First-principles data

Q: What does DFT (r2SCAN) give for LaLuO3 (P3m1, no. 156)?
A: The conduction-band effective mass is 1.09 mₑ.

Task: estimate the DFT (r2SCAN) result for CaV2O6 (C2/m, no. 12) (external pressure of 6 GPa).
Answer: conduction-band effective mass 1.85 mₑ

Q: What does MACE-MPA-0 (machine-learned potential) give for Na3SbSeS3 (R3m, no. 160) (biaxially strained by -2.25% in the (0001) plane)?
A: The V/N is 24.7 Å3/atom.

Q: What does DFT-PBEsol give for Sc2O3 (C2/m, no. 12)?
A: The d_avg (Sc site to first-shell neighbours) is 2.098 Å.